DFT results

Q: What does HSE06 hybrid DFT give for missing O atom near the interface of amorphous SiO2 with amorphous InGaZnO4, atomistic model 2 (1.8 Å into the amorphous SiO2 from interface 1, total charge 0, reaction: Si-Si + a free H atom → Si• + H-Si, or a bridge of H) (remark: one path at one site in one model; may include a change elsewhere in the stack; not checked against measurements)?
A: The energy of the initial state relative to the neutral site alone and a free H atom is 0.19 eV, the energy of the transition state relative to the neutral site alone and a free H atom is 0.25 eV and the energy of the final state relative to the neutral site alone and a free H atom is -2.27 eV.

Task: estimate the HSE06 hybrid DFT result for regular network Si-O bond near the interface of a-SiO2 with an a-La2O3 overlayer (2.7 Å into the amorphous SiO2 from interface 1, total charge 0, reaction: Si-O + a free H atom → Si• + H-O) (remark: one path at one site in one model; an end point may not be fully relaxed; may include a change elsewhere in the stack; not checked against measurements).
Answer: energy of the initial state relative to the neutral site alone and a free H atom 0.29 eV